Computed values

Q: What does SOGGA give for orthorhombic Nb-Ru compound NbRu2 in Immm (remark: without LO-TO splitting)?
A: The ω_max(Γ) is 210 cm-1.

Task: estimate the HSE06 result for tetragonal GePSr in P4/nmm.
Answer: volume per atom 26.2 Å³ per atom

Q: What does PBEsol give for rhombohedral Ba2Br3H3O3Sr in R3?
A: The formation energy per atom is -2.10 eV per atom.

Task: estimate the PBEsol+D3(BJ) result for tetragonal AlAs2B in P-4m2.
Answer: calculated bandgap 0.35 eV